At the r2SCAN+rVV10 level, the reaction Hf-N + HCl → Hf-Cl + H-N of one molecule with one Hf-N bond in amorphous phase of Hf₂Si₂O₅N₂ (at one 2.17 Å bond picked as typical, with the attacked Hf bonded to 3 N and 5 O, and the leaving N to 1 Si and 3 Hf at angles of 90°, 109° and 125° to the bond) (remark: a learned potential made the glass; other bonds change too; the molecule falls apart with no barrier; the attacked bond doesn't fully break) shows a zero-point energy correction to the reaction energy (relative to the free gas and the empty glass) of 0.17 eV.
At the r2SCAN+rVV10 level, the reaction CH3* + H* → CH4(g) (recombinative desorption) at two neighbouring rebonded atoms at a step's foot (Si-CH3 and Ge-H) on otherwise H-terminated Si(001)-(2×1) with rebonded SB steps (4.73 nm² supercell) (remark: a state with two lone dangling bonds may have a lower, spin-polarized form) shows a difference in zero-point energy between the separated products and the reactant state (products minus reactant) of 0.01 eV.
According to r2SCAN+rVV10, the etch step (*O)SiF3 + CHF3(g) → *OCHF2 + SiF4(g) (CHF3 breaking the last Si-O back bond; once the site has reacted with 1 HF) on F-terminated α-quartz SiO₂(0001) (9.7 F/nm²) (cell area 1.44 nm²) has a ZPE(separated products) − ZPE(separated reactants) of 0.01 eV.
At the r2SCAN+rVV10 level, the etch step (*NH)(*O)SiF2 + HF(g) → (*NH)SiF3 + *OH (HF breaking the Si-O back bond, with a neighbouring group of the surface as the proton's relay; once the site has reacted with 1 HF) on amorphous Si₂N₂O terminated with 1.7 NH₂, 3.4 OH and 3.4 NH groups per nm² (the Si whose 1.62 Å bond is severed, initially bonded to F (1.58, 1.60 Å), O (1.62 Å) and N (1.68 Å), simulation cell of 1.18 nm²) (remark: its edge-sharing tetrahedra may be unusually reactive; one patch of a glass that a learned potential made; one site of one small amorphous model; the surface is metastable, as it has a lower form) shows a change in zero-point energy from the separated reactants to the product of 0.11 eV.
At the r2SCAN+rVV10 level, the ligand transfer F* + B(CH3)3 → CH3* + BF(CH3)2, which hands CH3 to the added Al atom (originally bonded to 5 F) on α-AlF₃(01-12) with an added AlF₃ monomer (1.92 nm² supercell) (remark: the product has a lower form) shows a ΔE_ZPE for the reaction, from isolated reactants to isolated products of -0.02 eV.
At the r2SCAN+rVV10 level, the reaction O-H* + GaMe2(OiPr) → O-GaMe(OiPr)* + CH4 (first ligand exchange) on hydroxylated β-Ga2O3(010), with 5.8 terminal OH and 5.8 bridging OH per nm² (1.37 nm² cell) (remark: a surface atom is also pulled from its site; other bonds change too) shows a change in zero-point energy from the separated reactants to the separated products of -0.02 eV.
At the r2SCAN+rVV10 level, the reaction Si-O + H2 → Si-H + H-O of one molecule with one Si-O bond in amorphous phase of MgSiO₃ (attack at Si with 4 O nearest neighbors, breaking a typical 1.63 Å bond to O, which has 1 Si and 2 Mg neighbors and bond angles of 117° and 125° with that bond) (remark: a learned potential made the glass; other bonds change too) shows a zero-point energy correction to the reaction energy (relative to the free gas and the empty glass) of 0.24 eV.
At the r2SCAN+rVV10 level, the etch step COF2(g) → COF (on 1 O and 1 Ti) + F (on 1 Ti) (COF2 breaking its C-F bond) on pristine anatase TiO₂(001) (1.28 nm² supercell) (remark: the surface is metastable, as it has a lower form) shows a zero-point vibrational energy correction to the reaction energy, separated reactants to product of 0.07 eV.
At the r2SCAN+rVV10 level, the ligand transfer Cl* + Sn(acac)2 → acac* + SnCl(acac), which hands acac to a top Zn atom (originally bonded to 4 Cl) on δ-phase ZnCl₂(100) (1.82 nm² supercell) (remark: the product has a lower form) shows a ΔE_ZPE for the reaction, from isolated reactants to isolated products of 0.00 eV.
At the r2SCAN+rVV10 level, the reaction Ge-S + HBr → Ge-Br + H-S of one molecule with one Ge-S bond in amorphous phase of GeS₂ (scission of a representative 2.21 Å bond, with 4 S around the attacked germanium and 2 Ge subtending 98° at the leaving sulfur) (remark: a learned potential made the glass; other bonds change too) shows a zero-point energy correction to the reaction energy (relative to the free gas and the empty glass) of 0.07 eV.
At the r2SCAN+rVV10 level, the reaction GeH3* → GeH2* + H* (decomposition of an adsorbed fragment; the group's H moves to a surface Ge atom that is two bonds from its site, and its Ge atom bonds to a surface Ge atom that is two bonds from its site) at the two atoms of one dimer (Ge-GeH3 and Ge-H) on otherwise clean Ge(001)-2×1, strained by −3.0% in its plane (2.41 nm² cell) (remark: a state with two lone dangling bonds may have a lower, spin-polarized form) shows a zero-point energy correction to the reaction energy of -0.01 eV.
At the r2SCAN+rVV10 level, the reaction N2H4(g) + CH3* → N2H3* + CH4(g) (exchange with a surface group; the molecule's H atom bonds to the surface group's C atom, and the rest of the molecule stays on the surface) at a surface In atom on otherwise H-covered InN(0001) (H on three top atoms in four, a neighbouring In bears H, 1.30 nm² cell) (remark: its electronic state is in doubt) shows a change in zero-point energy from the separated reactants to the separated products of -0.05 eV.
According to r2SCAN+rVV10, the etch step (*Cl)(*O)(*OH)2AlCl2 → the surface without it + AlCl3(g) (AlCl3 leaving; once the site has reacted with 3 HCl) on amorphous-phase Al₂O₃ with a clean, unfunctionalized surface (at the Al that starts bonded to O at 1.87, O at 1.94, O at 1.99, Cl at 2.25, Cl at 2.35 and Cl at 2.43 Å, whose 1.94 Å bond breaks, whose 1.87 Å bond breaks, whose 1.99 Å bond breaks, 1.11 nm² cell) (remark: one patch of a glass that a learned potential made) has a zero point correction to the reaction energy (separated products) of -0.07 eV.
According to r2SCAN+rVV10, the reaction Ga-O + HBr → Ga-Br + H-O of one molecule with one Ga-O bond in amorphous phase of InGaZnO₄ (attack at Ga with 4 O nearest neighbors, breaking a typical 1.84 Å bond to O, which has 2 Ga and 1 Zn neighbors and bond angles of 115° and 122° with that bond) (remark: a learned potential made the glass; other bonds change too; the molecule splits at another bond first; the attacked bond doesn't fully break) has a zero-point energy correction to the reaction energy (relative to the free gas and the empty glass) of 0.12 eV.
At the r2SCAN+rVV10 level, the reaction Sn-O + H2O → Sn-OH + H-O of one molecule with one Sn-O bond in amorphous phase of ZnSnO₃ (one representative bond of length 2.13 Å between the attacked Sn (bound to 6 O) and the departing O (bound to 1 Zn and 2 Sn, at 102° and 134° to the bond)) (remark: a learned potential made the glass; other bonds change too; the molecule falls apart with no barrier; the attacked bond doesn't fully break) shows a zero-point energy correction to the reaction energy (relative to the free gas and the empty glass) of 0.14 eV.
At the r2SCAN+rVV10 level, the reaction Cl(g) + H* → HCl(g) (abstraction by a radical) at a surface C atom on H-terminated 4H-SiC(000-1) (cell area 0.98 nm²) shows a ZPE(separated products) − ZPE(separated reactants) of -0.11 eV.
At the r2SCAN+rVV10 level, the reaction O-H* + Si2Cl6 → O-Si(SiCl3)Cl2* + HCl (first ligand exchange; SiCl3 = trichlorosilyl) on hydroxylated ZrO₂(-111) of the monoclinic phase, with 4.5 bridging OH groups per nm² (cell area 1.33 nm²) shows a ZPE(separated products) − ZPE(separated reactants) of -0.11 eV.
According to r2SCAN+rVV10, the reaction AlMe3 → AlMe2* + Me* (dissociative adsorption) on bare Cu2O(111) (1.24 nm² cell) (remark: the reference surface relaxed to a lower form) has a zero-point energy correction to ΔE_rxn (separated reactants → product) of -0.01 eV.
At the r2SCAN+rVV10 level, the reaction PH2* + H* → PH* + H2(g) (elimination from an adsorbed fragment; the group's H leaves with the other site's H, and its P atom bonds to that site) at two bonded surface atoms (Ga-PH2 and P-H) on GaP(110), otherwise clean (cell area 1.25 nm²) (remark: the surface rearranged as it relaxed) shows a ZPE change from reactants to separated products of -0.16 eV.
According to r2SCAN+rVV10, the reaction Ta-O + HCl → Ta-Cl + H-O of one molecule with one Ta-O bond in amorphous phase of Ta₂O₅ (scissile bond of 1.92 Å chosen to give a low-energy product, attacked Ta center 5-fold coordinated by O, departing O 2-fold by Ta with a bond angle of 132°) (remark: a learned potential made the glass; other bonds change too; the molecule splits at another bond first; the attacked bond doesn't fully break) has a zero-point energy correction to the reaction energy (relative to the free gas and the empty glass) of 0.16 eV.
At the r2SCAN+rVV10 level, the ligand transfer O* + SF4 → O-SF3* + F*, which hands F to a top Co atom (originally bonded to 5 O) on CoO(100) at zero adsorbate coverage (1.42 nm² supercell) (remark: includes a rearrangement of the surface) shows a zero-point vibrational energy correction to the reaction energy, separated reactants to product of 0.01 eV.
According to r2SCAN+rVV10, the ligand transfer F* + Si(CH3)4 → CH3* + SiF(CH3)3, which hands CH3 to a top Sn atom (originally bonded to 5 O and 1 F) on fluorinated (110)-oriented rutile SnO₂ with a surface fluorine concentration of 9.3 atoms nm⁻² (1.29 nm² supercell) (remark: sensitive to the slab's thickness; the product has a lower form) has a ΔE_ZPE for the reaction, from isolated reactants to isolated products of 0.02 eV.
According to r2SCAN+rVV10, the reaction F* + H* → HF(g) (recombinative desorption) at two neighbouring top atoms (Si-F and Si-H) on 4H-SiC(0001) with all other surface sites terminated by H (cell area 0.98 nm²) has a ZPE change from reactants to separated products of -0.08 eV.
At the r2SCAN+rVV10 level, the reaction InCl3(g) → InCl2* + Cl* (dissociative adsorption) at the two atoms of one dimer (bare Si and bare Si) on Cl/Si(001)-(2×1), Cl-covered everywhere but the reaction site (2.36 nm² supercell) shows a zero-point vibrational energy (ZPVE) correction to the reaction energy of the product relative to the separated reactants of 0.05 eV.
According to r2SCAN+rVV10, the ligand transfer Cl* + CH3COOH → CH3COO* + HCl, which hands CH3COO to a top Cu atom (originally bonded to 3 Cl) on CuCl(110) slab (1.60 nm² supercell) (remark: the ligand ends on another atom; the product has a lower form; the whole slab distorted, so it may not be the real surface) has a ΔE_ZPE for the reaction, from isolated reactants to isolated products of -0.14 eV.
At the r2SCAN+rVV10 level, the reaction SiH3* → SiH2* + H* (further dissociation; following SiH4 → SiH3* + H*; the grafted Si is bonded to one Al of the surface) on clean Al(111) (1.10 nm² supercell) (remark: other bonds change too) shows a zero-point energy correction to the reaction energy of -0.02 eV.
At the r2SCAN+rVV10 level, the reaction Si-O + HBr → Si-Br + H-O of one molecule with one Si-O bond in amorphous phase of La₂Si₂O₇ (for one 1.61 Å Si–O bond chosen for a low-energy transition state, attacked Si bonded to 4 O, leaving O bonded to 1 Si and 2 La at 97° and 113° to that bond) (remark: a learned potential made the glass; other bonds change too; the molecule splits at another bond first; the attacked bond doesn't fully break) shows a zero-point energy correction to the reaction energy (relative to the free gas and the empty glass) of 0.16 eV.
According to r2SCAN+rVV10, the reaction Al(CH3)2* → AlCH3* + CH3* (decomposition of an adsorbed fragment; the group's CH3 moves to a surface Ga atom that is bonded to its site, and its Al atom bonds to a surface As atom that is two bonds from its site) at two bonded surface atoms (Ga-CH3 and As-Al(CH3)2) on otherwise clean GaAs(110) (1.35 nm² cell) (remark: the initial surface has a lower form; the surface rearranged as it relaxed) has a zero-point energy correction to the reaction energy of 0.01 eV.